Computed values

| crystal | space group | method | theoretical E_gap with SO coupling [eV] |
|---|---|---|---|
| YScAu2Si2 | P3m1 | DFT-r2SCAN | 0.00 |
| ScPt8 | #139 | DFT-r2SCAN | 0.00 |
| Tl3CeRh2S6 | C2/m | DFT-r2SCAN | 0.00 |
| La3Ni2Rh6Pt | #166 | DFT-r2SCAN | 0.00 |
| PdCu2Au2 | #36 | DFT-r2SCAN | 0.00 |
| Sr2InTeS5 | #36 | DFT-HSE06 | 0.00 |
| BaPt3Ga5 | #63 | DFT-r2SCAN | 0.00 |
| LaY4Bi5 | Immm | DFT-HSE06 | 0.00 |
| Na2BiUO6 | P21/c | DFT-HSE06 | 0.00 |
| BiCuNiO4 | #74 | r²SCAN+U | 0.00 |
| tungsten(VI) dioxydiiodide | #123 | DFT-HSE06 | 0.00 |
| Ba8RhPdAu2 | #10 | DFT-r2SCAN | 0.00 |
| TaCoGa2 | #123 | DFT-r2SCAN | 0.00 |
| Ta5NbW6 | #71 | DFT-r2SCAN | 0.00 |
| InGa2Sn2 | P4/mbm | DFT-r2SCAN | 0.00 |
| Pt5ZnAs | #123 | DFT-r2SCAN | 0.00 |
| HfPd6Au2 | #136 | DFT-r2SCAN | 0.00 |
| Ba4PtAg | C2/c | r²SCAN+rVV10 | 0.00 |
| BaInSn | Imm2 | DFT-r2SCAN | 0.00 |
| MgTaNi2 | #123 | DFT-r2SCAN | 0.00 |
| RhCu5Au2 | #139 | DFT-r2SCAN | 0.00 |
| Ca4Au | Fdd2 | DFT-r2SCAN | 0.00 |
| Sn6As5 | #12 | r²SCAN+rVV10 | 0.00 |
| HfZnAl2 | P4/mmm | DFT-r2SCAN | 0.00 |